Calculated properties

At the RPBE//rev-vdW-DF2 level, the reaction Rh(MeCp)* + O* → Rh* + cyclo[C(CH3)(O)CHCHCHCH]* on Rh(100) (remark: this method puts whole depositions too far uphill; a ligand is bound by another atom than usual; an adsorbate's ring lies on the surface, and has nearly left its metal) shows a reaction energy at infinite separation of the adsorbed species of 0.31 eV.